DFT results

Q: What does r²SCAN give for Tl5Gd3 (Cmcm)?
A: The sizes of spin moments (with spin-orbit coupling, Gd) is 7.20 μB.

Task: estimate the r²SCAN result for CuIrNi (Cmcm).
Answer: sizes of spin moments (with spin-orbit coupling, Ni) 0.39 μB and sizes of spin moments (with spin-orbit coupling, Ir) 0.29 μB

Q: What does r²SCAN give for Rh2PbK2O6 (C2/m)?
A: The mean Bader charge (K) is 0.85 e, the mean Bader charge (Pb) is 1.88 e, the mean Bader charge (Rh) is 1.35 e and the mean Bader charge (O) is -1.05 e.

Q: What does r²SCAN give for Rh2MnGe (P4/mmm)?
A: The site moments (Rh) is 0.43 μB, the site moments (Mn) is 3.97 μB and the site moments (Ge) is -0.03 μB.

Task: estimate the r²SCAN result for Ba2CuSbO6 (I4/mmm).
Answer: electrons per atom (filled shells, Ba 5p) 5.9, band centre from the Fermi level (filled shells, Ba 5p) -10.51 eV, electrons per atom (filled shells, Cu 3d) 9.0, band centre from the Fermi level (filled shells, Cu 3d) -2.96 eV, electrons per atom (filled shells, Sb 5s) 0.7 and band centre from the Fermi level (filled shells, Sb 5s) -8.32 eV

Task: estimate the r²SCAN+rVV10 result for H3OCl (R3m).
Answer: electron mass (in the ab plane) 0.40 m_e and electron mass (along c) 0.48 m_e

Task: estimate the HSE result for Na2CdInO4 (P2/m).
Answer: theoretical gap of one spin 3.89 eV

Q: What does r²SCAN give for Ru2Th (Fd-3m)?
A: The states at the Fermi level per eV per atom of its element (Th 6d) is 0.44, the states at the Fermi level per eV per atom of its element (Th 5f) is 0.16 and the states at the Fermi level per eV per atom of its element (Ru 4d) is 1.20.

Q: What does r²SCAN+rVV10 give for As8Te9 (R-3m)?
A: The colour CIELAB (L*) is 91, the colour CIELAB (a*) is -1, the colour CIELAB (b*) is -2 and the colour CIELAB (C*) is 2.

Task: estimate the r²SCAN result for TlCrSe2O8 (P-3).
Answer: formation energy -1.1 eV/atom

Q: What does r²SCAN+U+rVV10 give for ordered Cs0.5Rb0.5CoBr4 (P-1)?
A: The field gradient Vzz (Cs) is -4.98 ×10²¹ V/m², the field gradient's asymmetry (Cs) is 0.10, the quadrupole coupling size (Cs) is 0.413 MHz, the highest NQR line (Cs) is 0.088 MHz, the field gradient Vzz (Rb) is -1.01 ×10²¹ V/m² and the field gradient's asymmetry (Rb) is 0.17.

Q: What does r²SCAN+rVV10 give for C10H13NO3 (P-1)?
A: The distance to the next valence band is 0.06 eV.